First-principles data

r2SCAN+rVV10 gives the reaction O-H* + HfCl4 → O-HfCl3* + HCl (first ligand exchange) on Si(111), with one OH on each top Si atom (1.15 nm² cell) (remark: the saddle covers only part of the step) a zero-point correction to E_a from the adsorbed state of -0.02 eV and a ZPE correction to the apparent activation barrier, measured from the separated reactants of 0.03 eV.